DFT results

Q: What does DFT-r2SCAN give for an In atom (with a share of the trapped electrons; neighbours O at 2.15, 2.20, 2.33 and 2.57 Å; nearest metal In at 2.88 Å; 3.06 Å from the defect) at interstitial H (charge -1; as a hydroxyl; nearest metals Ga at 2.4 Å, Ga at 2.8 Å, Zn at 2.8 Å, In at 2.9 Å and In at 3.1 Å) in amorphous indium gallium zinc oxide with an atomic ratio of In:Ga:Zn = 2:3:1 (remark: not checked against measurements; a learned potential made the glass; it may ionize in a larger cell; metals trap two of the electrons, and in HSE06 such forms are almost never as stable as charge +1; includes a lasting rearrangement of the glass; without the cell's charged background, about 0.2 eV higher per unit of positive charge; with the core hole its sign may differ)?
A: The initial-state In 1s core-level binding energy shift relative to the In average in the defect-free film is 0.16 eV and the initial-state ΔBE(In 1s) vs. the same atom without the defect is -0.38 eV.

Task: estimate the DFT-r2SCAN result for an In atom (with a share of the trapped electrons; neighbours O at 2.08, 2.25 and 2.37 Å; nearest metal Zn at 2.81 Å; 2.73 Å from the defect) at interstitial H (charge -1; as a hydroxyl; nearest metals In at 2.3 Å, Zn at 2.5 Å, In at 2.5 Å, In at 2.7 Å and Zn at 3.0 Å) in amorphous indium gallium zinc oxide with an atomic ratio of In:Ga:Zn = 5:1:3 (remark: not checked against measurements; a learned potential made the glass; metals trap two of the electrons, and in HSE06 such forms are almost never as stable as charge +1; includes a lasting rearrangement of the glass; without the cell's charged background, about 0.2 eV higher per unit of positive charge; with the core hole its sign may differ).
Answer: initial-state In 1s core-level binding energy shift relative to the In average in the defect-free film 0.56 eV and initial-state ΔBE(In 1s) vs. the same atom without the defect 0.27 eV

Task: estimate the DFT-r2SCAN result for an In atom (bonded to 5 O; 3.84 Å from the defect) at interstitial H (charge +1; as a hydroxyl; nearest metals In at 2.3 Å, Ga at 2.4 Å, Ga at 2.7 Å, In at 3.0 Å and In at 3.2 Å) in amorphous In-Ga oxide (In:Ga = 2:1) (remark: not checked against measurements; a learned potential made the glass; without the cell's charged background, about 0.2 eV higher per unit of positive charge; with the core hole its sign may differ).
Answer: initial-state In 1s core-level binding energy shift relative to the In average in the defect-free film 0.30 eV and initial-state ΔBE(In 1s) vs. the same atom without the defect 0.22 eV

Task: estimate the DFT-r2SCAN result for an In atom (bonded to 6 O; 3.43 Å from the defect) at interstitial H (charge +1; as a hydroxyl; nearest metals Ga at 2.4 Å, In at 2.6 Å, In at 2.7 Å, In at 2.8 Å and In at 3.1 Å) in amorphous In-Ga oxide (In:Ga = 3:1) (remark: not checked against measurements; a learned potential made the glass; without the cell's charged background, about 0.2 eV higher per unit of positive charge; with the core hole its sign may differ).
Answer: initial-state In 1s core-level binding energy shift relative to the In average in the defect-free film -0.13 eV and initial-state ΔBE(In 1s) vs. the same atom without the defect 0.16 eV

Q: What does DFT-r2SCAN give for an In atom (bonded to 6 O and 1 H; to 6 O without the defect; 1.94 Å from the defect) at interstitial H (charge -1; as H on metal; nearest metals Ga at 1.9 Å, In at 1.9 Å, Ga at 3.0 Å, Ga at 3.2 Å and Ga at 3.5 Å) in amorphous In-Ga oxide (In:Ga = 1:5) (remark: not checked against measurements; a learned potential made the glass; usually not the lowest form at this charge; without the cell's charged background, about 0.2 eV higher per unit of positive charge; with the core hole its sign may differ)?
A: The initial-state In 1s core-level binding energy shift relative to the In average in the defect-free film is 0.21 eV and the initial-state ΔBE(In 1s) vs. the same atom without the defect is 0.40 eV.

Task: estimate the DFT-r2SCAN result for an In atom (bonded to 5 O; to 6 O without the defect; 2.45 Å from the defect) at an O vacancy (charge +2; the missing O was bonded to 4 In; nearest metals In at 2.2 Å, In at 2.4 Å, In at 2.5 Å, In at 2.5 Å and In at 3.0 Å) in amorphous indium gallium zinc oxide with an atomic ratio of In:Ga:Zn = 3:2:1 (remark: not checked against measurements; a learned potential made the glass; without the cell's charged background, about 0.2 eV higher per unit of positive charge; with the core hole its sign may differ).
Answer: initial-state In 1s core-level binding energy shift relative to the In average in the defect-free film 0.43 eV and initial-state ΔBE(In 1s) vs. the same atom without the defect 0.52 eV

Task: estimate the DFT-r2SCAN result for an In atom (bonded to 5 O; to 6 O without the defect; 3.86 Å from the defect) at an O vacancy holding one H (charge -1; as H on metal; the missing O was bonded to 1 In and 2 Zn; nearest metals Zn at 1.6 Å, Zn at 1.8 Å, In at 1.8 Å, Zn at 2.8 Å and In at 2.9 Å) in amorphous indium gallium zinc oxide with an atomic ratio of In:Ga:Zn = 1:1:4 (remark: not checked against measurements; a learned potential made the glass; metals trap two of the electrons, and in HSE06 such forms are almost never as stable as charge +1; without the cell's charged background, about 0.2 eV higher per unit of positive charge; with the core hole its sign may differ).
Answer: initial-state In 1s core-level binding energy shift relative to the In average in the defect-free film 0.04 eV and initial-state ΔBE(In 1s) vs. the same atom without the defect -0.02 eV

Task: estimate the DFT-r2SCAN result for an In atom (with a share of the trapped electrons; neighbours O at 2.07, 2.21, 2.21, 2.38 and 2.42 Å; nearest metal Ga at 2.86 Å; 1.81 Å from the defect) at an O vacancy with one H 3.7 Å away (charge -1; as H on metal; the missing O was bonded to 4 In; the metals nearest to the vacant site are Ga at 1.7 Å, In at 1.7 Å, In at 1.8 Å, In at 3.2 Å and Zn at 3.6 Å) in amorphous In-Ga-Zn oxide (In:Ga:Zn = 4:1:1) (remark: not checked against measurements; a learned potential made the glass; it may ionize in a larger cell; metals trap two of the electrons, and in HSE06 such forms are almost never as stable as charge +1; without the cell's charged background, about 0.2 eV higher per unit of positive charge; with the core hole its sign may differ).
Answer: initial-state In 1s core-level binding energy shift relative to the In average in the defect-free film 0.38 eV and initial-state ΔBE(In 1s) vs. the same atom without the defect 0.81 eV

Task: estimate the DFT-r2SCAN result for an In atom (bonded to 5 O; 2.79 Å from the defect) at an O vacancy (charge +2; the missing O was bonded to 3 In; nearest metals In at 2.3 Å, In at 2.7 Å, In at 2.8 Å, Zn at 2.9 Å and Zn at 3.0 Å) in amorphous In-Zn oxide (In:Zn = 2:1) (remark: not checked against measurements; a learned potential made the glass; includes a lasting rearrangement of the glass; without the cell's charged background, about 0.2 eV higher per unit of positive charge; with the core hole its sign may differ).
Answer: initial-state In 1s core-level binding energy shift relative to the In average in the defect-free film 0.22 eV and initial-state ΔBE(In 1s) vs. the same atom without the defect 0.46 eV

Task: estimate the DFT-r2SCAN result for an In atom (bonded to 5 O; 2.65 Å from the defect) at an O vacancy (charge 0; the missing O was bonded to 3 In and 1 Zn; nearest metals In at 2.0 Å, In at 2.1 Å, Zn at 2.5 Å, In at 2.7 Å and Zn at 2.9 Å) in amorphous In-Ga-Zn oxide (In:Ga:Zn = 3:1:1) (remark: not checked against measurements; a learned potential made the glass; it may ionize in a larger cell; with the core hole its sign may differ).
Answer: initial-state In 1s core-level binding energy shift relative to the In average in the defect-free film 0.39 eV and initial-state ΔBE(In 1s) vs. the same atom without the defect 0.08 eV

Task: estimate the DFT-r2SCAN result for an In atom (bonded to 6 O; 2.75 Å from the defect) at interstitial H (charge +1; as a hydroxyl; nearest metals In at 2.4 Å, In at 2.7 Å, In at 2.8 Å, In at 2.9 Å and In at 3.7 Å) in In₂O₃ with an amorphous structure (remark: not checked against measurements; a learned potential made the glass; without the cell's charged background, about 0.2 eV higher per unit of positive charge; with the core hole its sign may differ).
Answer: initial-state In 1s core-level binding energy shift relative to the In average in the defect-free film -0.31 eV and initial-state ΔBE(In 1s) vs. the same atom without the defect 0.26 eV

Task: estimate the DFT-r2SCAN result for an In atom (bonded to 5 O; to 4 O without the defect; 2.65 Å from the defect) at interstitial H (charge +1; as a hydroxyl; nearest metals Zn at 2.4 Å, In at 2.7 Å, In at 2.8 Å, In at 3.0 Å and In at 3.5 Å) in amorphous indium-zinc oxide (5:1 In:Zn) (remark: not checked against measurements; a learned potential made the glass; without the cell's charged background, about 0.2 eV higher per unit of positive charge; with the core hole its sign may differ).
Answer: initial-state In 1s core-level binding energy shift relative to the In average in the defect-free film -0.24 eV and initial-state ΔBE(In 1s) vs. the same atom without the defect -0.57 eV

Q: What does DFT-r2SCAN give for an In atom (bonded to 5 O; to 6 O without the defect; 2.63 Å from the defect) at an O vacancy (charge +2; the missing O was bonded to 2 In and 1 Zn; nearest metals Zn at 2.2 Å, In at 2.6 Å, In at 2.6 Å, Zn at 2.9 Å and In at 3.1 Å) in amorphous indium gallium zinc oxide with an atomic ratio of In:Ga:Zn = 3:1:2 (remark: not checked against measurements; a learned potential made the glass; without the cell's charged background, about 0.2 eV higher per unit of positive charge; with the core hole its sign may differ)?
A: The initial-state In 1s core-level binding energy shift relative to the In average in the defect-free film is -0.15 eV and the initial-state ΔBE(In 1s) vs. the same atom without the defect is 0.28 eV.

Q: What does DFT-r2SCAN give for an In atom (bonded to 6 O; 3.84 Å from the defect) at an O vacancy (charge 0; the missing O was bonded to 2 In and 1 Zn; nearest metals In at 1.6 Å, Zn at 1.6 Å, In at 2.1 Å, Zn at 2.9 Å and Zn at 3.2 Å) in amorphous indium-zinc oxide (1:2 In:Zn) (remark: not checked against measurements; a learned potential made the glass; with the core hole its sign may differ)?
A: The initial-state In 1s core-level binding energy shift relative to the In average in the defect-free film is -0.24 eV and the initial-state ΔBE(In 1s) vs. the same atom without the defect is -0.05 eV.

Task: estimate the DFT-r2SCAN result for an In atom (bonded to 6 O; to 5 O without the defect; 3.57 Å from the defect) at an O vacancy with one H 2.7 Å away (charge -1; as H on metal; the missing O was bonded to 1 In, 1 Ga and 1 Zn; the metals nearest to the vacant site are Ga at 1.6 Å, Zn at 1.7 Å, In at 2.3 Å, Zn at 3.2 Å and Zn at 3.7 Å) in amorphous In-Ga-Zn oxide (In:Ga:Zn = 5:1:6) (remark: not checked against measurements; a learned potential made the glass; it may ionize in a larger cell; metals trap two of the electrons, and in HSE06 such forms are almost never as stable as charge +1; without the cell's charged background, about 0.2 eV higher per unit of positive charge; with the core hole its sign may differ).
Answer: initial-state In 1s core-level binding energy shift relative to the In average in the defect-free film 0.18 eV and initial-state ΔBE(In 1s) vs. the same atom without the defect -0.08 eV

Q: What does DFT-r2SCAN give for an In atom (bonded to 6 O; 3.95 Å from the defect) at interstitial H (charge -1; as a hydroxyl; nearest metals Zn at 2.6 Å, Zn at 2.6 Å, In at 2.6 Å, In at 2.8 Å and In at 2.8 Å) in amorphous indium gallium zinc oxide with an atomic ratio of In:Ga:Zn = 2:1:3 (remark: not checked against measurements; a learned potential made the glass; it may ionize in a larger cell; metals trap two of the electrons, and in HSE06 such forms are almost never as stable as charge +1; includes a lasting rearrangement of the glass; without the cell's charged background, about 0.2 eV higher per unit of positive charge; with the core hole its sign may differ)?
A: The initial-state In 1s core-level binding energy shift relative to the In average in the defect-free film is -0.25 eV and the initial-state ΔBE(In 1s) vs. the same atom without the defect is 0.10 eV.